## Y3CoZn2 (space group #123)
AM05 results
remark: doubtful: the average over energy may be far from the value at the Fermi level itself, and can even change the other way
density of states within about 0.2 eV of the Fermi energy: 0.813 states/eV per atom

## Nb2TiSe6 (space group #12)
HSE06+D3(BJ) results
density of states within about 0.2 eV of the Fermi energy: 0.426 states/eV per atom

## TiWCSi (space group #160)
r²SCAN results
density of states within about 0.2 eV of the Fermi energy: 0.703 states/eV per atom
average vF: 3.885 10⁵ m/s

## ordered Hf0.25Ti0.75Si (space group #47), -3% strain applied along the [100] axis
DFT-LDA results
density of states within about 0.2 eV of the Fermi energy: 0.592 states/eV per atom

## La3Mg4Y (space group P4/mmm), on the lattice of Sr3Mg4Y
GGA-PBEsol results
density of states within about 0.2 eV of the Fermi energy: 1.232 states/eV per atom
Voigt–Reuss–Hill shear modulus: 16.91 GPa
aggregate Young's modulus Y (VRH): 41.02 GPa
single-crystal elastic constant C11: 33.31 GPa
single-crystal elastic constant C12: 19.98 GPa
single-crystal elastic constant C13: 18.93 GPa

## HfTi2CrC4 (space group C2/m)
HSE results
density of states within about 0.2 eV of the Fermi energy: 0.188 states/eV per atom
spin polarisation near the Fermi level: 51.87 %
largest atomic spin magnetic moment: 2.306 Bohr magnetons

## TaNi6Cd (space group #123), (001) in-plane biaxial strain of -3%, no out-of-plane cell relaxation
HSE results
density of states within about 0.2 eV of the Fermi energy: 0.269 states/eV per atom

## Hf4CrCN4 (space group #107)
LAK results
density of states within about 0.2 eV of the Fermi energy: 0.236 states/eV per atom
spin polarisation near the Fermi level: 10.67 %
largest atomic spin magnetic moment: 3.151 Bohr magnetons

## VMn2Si (space group #123), (001) in-plane biaxial strain of +3%, no out-of-plane cell relaxation
GGA-PBEsol results
density of states within about 0.2 eV of the Fermi energy: 0.771 states/eV per atom
average vF: 2.340 10⁵ m/s
spin polarisation near the Fermi level: -69.16 %
largest atomic spin magnetic moment: 0.640 Bohr magnetons
spin-orbit-induced magnetic anisotropy energy (positive for an easy axis): -0.007 meV atom⁻¹
magnetocrystalline anisotropy energy per unit volume (positive values favor an easy axis): -0.096 MJ/m³

## Ni2VSi (space group #26)
r²SCAN results
density of states within about 0.2 eV of the Fermi energy: 0.700 states/eV per atom

## ordered PtIn0.75Ga0.25 (space group #139)
GGA-PBEsol results
density of states within about 0.2 eV of the Fermi energy: 0.393 states/eV per atom

## MnFe3Co2Ni2 (space group #38), pressurized to 15 GPa
r²SCAN results
density of states within about 0.2 eV of the Fermi energy: 0.838 states/eV per atom
spin polarisation near the Fermi level: -51.70 %
largest atomic spin magnetic moment: 3.041 Bohr magnetons

## Sr2Au2Bi (space group #71)
HSE results
density of states within about 0.2 eV of the Fermi energy: 0.362 states/eV per atom

## CaRh2S6 (space group #162)
DFT-LDA results
remark: doubtful: the average over energy may be far from the value at the Fermi level itself, and can even change the other way
density of states within about 0.2 eV of the Fermi energy: 0.432 states/eV per atom

## NbWTe4, freestanding sheet, +2% in-plane uniaxial strain perpendicular to the shortest lattice vector
r²SCAN results
density of states within about 0.2 eV of the Fermi energy: 0.590 states/eV per atom
energy difference ΔE with respect to the unstrained lattice: 3.245 meV atom⁻¹
uniaxial stress (tension positive): 1.535 N/m

## barium iron niobate (space group #123), starting from the P4/mmm structure
LAK results
density of states within about 0.2 eV of the Fermi energy: 0.106 states/eV per atom
spin polarisation near the Fermi level: -40.56 %
largest atomic spin magnetic moment: 4.113 Bohr magnetons

## Ti4RuRh (space group #123), fixed Zr4RuRh cell
r²SCAN results
density of states within about 0.2 eV of the Fermi energy: 1.073 states/eV per atom

## Fe5Pt3 (space group #139)
r²SCAN results
density of states within about 0.2 eV of the Fermi energy: 0.796 states/eV per atom
spin polarisation near the Fermi level: -63.96 %
Voigt–Reuss–Hill shear modulus: 37.77 GPa
aggregate Young's modulus Y (VRH): 106.7 GPa
single-crystal elastic constant C11: 238.3 GPa
single-crystal elastic constant C12: 192.8 GPa

## BaSrTiRuO6 (space group F-43m), +4.5% uniaxial strain along [111], other dimensions held
r2SCAN+D3(BJ) results
density of states within about 0.2 eV of the Fermi energy: 0.227 states/eV per atom
spin polarisation near the Fermi level: -100 %
largest atomic spin magnetic moment: 1.264 Bohr magnetons
energy difference ΔE with respect to the unstrained lattice: 23.78 meV atom⁻¹
uniaxial stress (tension positive): 13.23 GPa

## Cu2Sb-type manganese aluminum germanide, -1% strain applied along the [100] axis
TASK results
density of states within about 0.2 eV of the Fermi energy: 0.410 states/eV per atom
spin polarisation near the Fermi level: -27.19 %
largest atomic spin magnetic moment: 3.139 Bohr magnetons
measured: unstrained MnAlGe (Cu2Sb type, P4/nmm): ordered moment 1.7 μB (for Mn, M(I) site)

## EuNiSn3 (space group #107)
BEEF-vdW results
density of states within about 0.2 eV of the Fermi energy: 0.416 states/eV per atom
spin polarisation near the Fermi level: 18.59 %
largest atomic spin magnetic moment: 6.614 Bohr magnetons

## Y2AuMg (space group #225), -2% (111) biaxial strain
HSE results
density of states within about 0.2 eV of the Fermi energy: 0.550 states/eV per atom
average vF: 5.502 10⁵ m/s

## V2AlC (space group P63/mmc), on the lattice of Ta2AlC
GGA-PBEsol results
density of states within about 0.2 eV of the Fermi energy: 0.730 states/eV per atom

## Ca3TaO6 (space group #12), (100) in-plane biaxial strain of +4.5%, no out-of-plane cell relaxation
GGA-PBEsol results
density of states within about 0.2 eV of the Fermi energy: 0.945 states/eV per atom
energy difference ΔE with respect to the unstrained lattice: 42.69 meV atom⁻¹
average in-plane stress (tensile positive): 10.46 GPa

## TaNb2CN2 (space group #156)
r²SCAN results
density of states within about 0.2 eV of the Fermi energy: 0.398 states/eV per atom

## PtAg2CuIn2 (space group #156)
optB86b-vdW results
density of states within about 0.2 eV of the Fermi energy: 0.257 states/eV per atom

## ordered PbSi0.25Ge0.75 (space group #25)
DFT-LDA results
density of states within about 0.2 eV of the Fermi energy: 0.474 states/eV per atom

## YNi2Pb (space group P63/mmc), on the lattice of YNi2Ga
GGA-PBEsol results
density of states within about 0.2 eV of the Fermi energy: 0.599 states/eV per atom

## Sn3Se2Te4 (space group #187), fixed Mo3Se2Te4 cell
GGA-PBEsol results
density of states within about 0.2 eV of the Fermi energy: 0.618 states/eV per atom

## Cd3ZnS3Se (space group P4/mmm)
GGA-PBEsol results
density of states within about 0.2 eV of the Fermi energy: 0.192 states/eV per atom
Voigt–Reuss–Hill shear modulus: 37.27 GPa
aggregate Young's modulus Y (VRH): 97.33 GPa
single-crystal elastic constant C11: 137.7 GPa
single-crystal elastic constant C12: 54.48 GPa
single-crystal elastic constant C13: 55.55 GPa

## Co2NiAl2 (space group R3m)
r²SCAN results
density of states within about 0.2 eV of the Fermi energy: 0.797 states/eV per atom
spin polarisation near the Fermi level: -55.69 %
Voigt–Reuss–Hill shear modulus: 74.91 GPa
aggregate Young's modulus Y (VRH): 193.5 GPa
single-crystal elastic constant C11: 297.8 GPa
single-crystal elastic constant C12: 89.11 GPa

## Mn2Pt2Ni3 (space group Cmmm)
GGA-PBEsol results
density of states within about 0.2 eV of the Fermi energy: 1.494 states/eV per atom
spin polarisation near the Fermi level: -6.89 %
largest atomic spin magnetic moment: 0.791 Bohr magnetons